Relaxed structures from a DFT study of Pt on W's site in free-standing monolayer 2H-WSe2

They can include metastable forms and reference structures, such as a clean host or a free molecule. Learned potentials proposed many of the starting structures, and made any amorphous part.

A slab (PtSe72W35), relaxed in rev-vdW-DF2:
108
Lattice="19.8263 0 0 -9.9132 17.1701 0 0 0 19" pbc="T T F"
Se -8.05 16.14 7.647
Se 8.049 16.139 7.646
Se -6.535 13.287 7.722
Se 6.535 13.286 7.722
Se 9.913 13.326 7.732
Se 6.603 1.926 7.816
Se 9.913 1.916 7.805
Se 13.224 1.925 7.816
Se 3.279 1.959 7.844
Se 16.547 1.958 7.844
Se 4.951 4.78 7.821
Se 8.259 4.769 7.809
Se 11.568 4.769 7.809
Se 14.876 4.779 7.821
Se -3.291 7.624 7.813
Se 0 7.618 7.831
Se 3.291 7.624 7.813
Se 6.601 7.619 7.798
Se 9.913 7.618 7.791
Se 13.226 7.619 7.798
Se -4.932 10.465 7.781
Se -1.641 10.481 7.8
Se 1.641 10.481 7.8
Se 4.932 10.465 7.781
Se 8.25 10.467 7.763
Se 11.577 10.467 7.763
Se -3.273 13.343 7.782
Se 3.273 13.343 7.782
Se 0 13.352 7.791
Se -4.896 16.208 7.757
Se -1.641 16.226 7.799
Se 1.641 16.226 7.799
Se 4.895 16.208 7.756
Se -1.639 4.757 7.876
Se 1.639 4.757 7.876
Se 0 1.746 8.104
Pt 9.912 16.479 9.222
W 3.423 0.034 9.449
W 16.403 0.033 9.448
W -6.594 11.427 9.446
W 6.594 11.427 9.446
W 9.913 11.429 9.423
W -8.158 14.264 9.378
W -4.943 14.291 9.445
W 4.943 14.291 9.445
W 8.158 14.264 9.378
W 9.913 0.009 9.486
W 4.959 2.882 9.512
W 8.266 2.863 9.492
W 11.56 2.863 9.492
W 14.867 2.882 9.512
W -3.314 5.745 9.516
W 3.315 5.745 9.516
W 6.61 5.726 9.494
W 9.913 5.723 9.485
W 13.216 5.726 9.494
W -4.953 8.582 9.481
W -1.65 8.591 9.499
W 1.65 8.591 9.499
W 4.953 8.582 9.481
W 8.259 8.582 9.466
W 11.567 8.582 9.466
W -3.297 11.44 9.47
W 3.297 11.44 9.47
W 0 11.451 9.481
W -1.642 14.31 9.474
W 1.642 14.31 9.474
W -3.297 17.168 9.481
W 3.297 17.167 9.481
W -1.659 2.9 9.619
W 1.66 2.9 9.62
W 0 5.747 9.551
Se 9.913 13.379 11.046
Se -8.226 16.226 11.008
Se 8.225 16.224 11.009
Se -4.957 10.495 11.15
Se 4.957 10.495 11.15
Se 8.268 10.503 11.127
Se 11.558 10.503 11.126
Se -6.596 13.334 11.126
Se 6.596 13.334 11.126
Se -3.301 13.351 11.143
Se 3.301 13.351 11.143
Se 3.34 1.891 11.207
Se 6.62 1.906 11.174
Se 9.913 1.909 11.176
Se 13.207 1.906 11.174
Se 16.487 1.89 11.206
Se -1.68 4.841 11.241
Se 1.68 4.841 11.241
Se 4.97 4.787 11.194
Se 8.266 4.774 11.172
Se 11.56 4.773 11.172
Se 14.856 4.787 11.195
Se 6.616 7.643 11.163
Se 9.913 7.64 11.154
Se 13.21 7.642 11.163
Se -3.312 7.657 11.184
Se 0 7.669 11.202
Se 3.312 7.657 11.184
Se -1.653 10.507 11.167
Se 1.653 10.507 11.167
Se 0 13.358 11.163
Se -4.93 16.183 11.158
Se -1.648 16.215 11.163
Se 1.648 16.215 11.163
Se 4.93 16.183 11.158
Se 0 2.086 11.354
